DFT results

At the DFT-LDA level, B2 AlIr in Pm-3m (at 2.5 GPa) shows a mean magnitude of the group velocity on the Fermi surface of 4.561 10⁵ m/s. According to r2SCAN+SOC, trigonal In2CuAg in P3m1 (remark: doubtful) has a mean magnitude of the group velocity on the Fermi surface of 9.754 10⁵ m/s. At the DFT (PBE) level, NiAs-type NiTe in P63/mmc (remark: doubtful) shows a mean magnitude of the group velocity on the Fermi surface of 4.916 10⁵ m/s. At the r2SCAN meta-GGA level, hexagonal RuSi in P63/mmc (remark: doubtful) shows a mean magnitude of the group velocity on the Fermi surface of 2.436 10⁵ m/s.